HgAg<sub>2</sub>SiSe<sub>4</sub> in Pmn2<sub>1</sub> by DFT (r2SCAN) => density 6.114 g/cm^3, avg. NN distance r<sub>NN</sub> 2.414 angstrom, lattice constant a 8.109 angstrom, b 7.326 angstrom, lattice parameter c 6.952 angstrom, average distance from the Ag site to its 4 nearest neighbors 2.650 angstrom